We ran r2SCAN+rVV10 on the reaction O-[C3H9Si]* + Hf(NMe2)4 → O-Hf(NMe2)3* + [C3H9Si]NMe2 (Hf(NMe2)4 = tetrakis(dimethylamido)hafnium) at a full inhibitor layer of (diethylamino)trimethylsilane (bound by SiMe3(NEt2) + H* → SiC3H9* + C4H11N; 2.5 per nm²) on amorphous HfO2 film surface with an areal OH density of 6.7/nm² (slab cell with a surface area of 1.19 nm²) (remark: an unconfirmed saddle; one patch of a glass that a learned potential made; other bonds change too) and found that its d_TS(Si–N), reacting atoms is 2.39 Å, its d_TS(Hf–O), reacting atoms is 2.24 Å, its d_TS(Si–O), reacting atoms is 1.79 Å and its d_TS(Hf–N), reacting atoms is 2.10 Å.
When the reaction [C5H14NSi]* + SiH2I2 → I* + [C5H14NSi]SiH2I* at a full inhibitor layer of (dimethylamino)trimethylsilane (bound by SiMe3(NMe2) → SiC5H14N* + ½ H2; 2.0 per nm²) on clean W(110) (slab cell with a surface area of 1.48 nm²) is calculated with r2SCAN+rVV10, the d_TS(Si–N), reacting atoms is 2.19 Å, the d_TS(Si–I), reacting atoms is 2.84 Å and the d_TS(I–W), reacting atoms is 3.12 Å.